DFT results

1. BaUTe₄ in C2/m, (100) surface, 6.1 Å thick layer: PBEsol+SOC vacuum work function 4.1 eV
2. Zn₂Ga₂N₂SO in Pm: vdW-DF-cx (remark: doubtful: the gap is so narrow that the bands may be inverted) electron band mass 0.11 mₑ
3. Cs₂MoF₆ in P3̄m1, substitutional K impurity at the Cs site, 1 out of 6: r2SCAN+D3(BJ) (remark: doubtful: it includes the strain energy of another functional's geometry) energy of substitution 0.2 eV
4. Ti₃Ta₃Ge₄ in C2, neutral Ti vacancy (site 1 of 2), 30 atoms/cell: HSE06 electronic DOS in a window of about ±0.4 eV centered on the Fermi energy 0.359 states/eV per atom
5. Pt2Al3 in P-3m1, Mo substituting for Pt, 1 in 18: HSE06 electronic DOS in a window of about ±0.4 eV centered on the Fermi energy 0.232 states/eV per atom
6. TaSiTe in P4/nmm, substitutional I impurity at the Te site, 1 out of 8: optB88-vdW energy of substitution 0.3 eV
7. Ni₂HfGe₂ in P4/nmm, neutral Ni vacancy (5-fold site), 40 atoms/cell: r2SCAN electronic DOS in a window of about ±0.4 eV centered on the Fermi energy 0.478 states/eV per atom
8. NbRhNi in Amm2, (010) surface, 5.4 Å thick layer: r2SCAN electronic DOS in a window of about ±0.2 eV centered on the Fermi energy 0.964 states/eV per atom
9. LaIr₂Ga₂ in I4/mmm, substitutional Sn impurity at the Ga site, 1 out of 10: PBEsol energy of substitution 0.5 eV
10. CaPdAuGa₂ in P4/nmm, (100) surface, 4.2 Å thick layer: r2SCAN (remark: doubtful) electronic DOS in a window of about ±0.2 eV centered on the Fermi energy 0.316 states/eV per atom
11. ordered MnAlSi₀.₂₅Ge₀.₇₅ in I4mm: PBEsol electronic DOS in a window of about ±0.4 eV centered on the Fermi energy 0.540 states/eV per atom, spin polarisation in the vicinity of the Fermi level -41.96 %, maximum site-projected spin moment 1.675 μ_B, energy of mixing ΔE_mix (reference states: MnAlGe and MnAlSi, both in space group P4/nmm) 1.369 meV/atom
12. La₄Ag₃Sn in I4/mmm: PET-OMat-S (machine-learned potential) GH 15.61 GPa, aggregate Young's modulus Y (VRH) 42.28 GPa, elastic constant C11 73.12 GPa, elastic constant C12 30.99 GPa, elastic constant C13 41.73 GPa, elastic constant C33 59.30 GPa
13. YMnAu₄, (110) surface slab, approximately 8 Å thick: r2SCAN vacuum work function 4.1 eV
14. Ti₂AgAl₃ in R3̄m, substitutional Sn impurity at the Al site, 1 out of 12: LDA (remark: doubtful: it includes the strain energy of another functional's geometry) energy of substitution 0.7 eV
15. LaCu2Zn4 in I4/mmm: PBEsol ΔHf -0.2 eV atom⁻¹
16. TaVAl6 in P4/mmm, Hf substituting for Ta, 1 in 4: PBEsol energy of substitution -0.2 eV